Formula  Case  Theory  Shortest Ga–As bond length [Å]  Ga-As bond length (max) [Å]
bare GaAs(110)  surface Ga atom (bonded to 3 As; 0.7 Å below the surface's top heavy atom; one of 6 alike)  r2SCAN+rVV10  2.41  2.42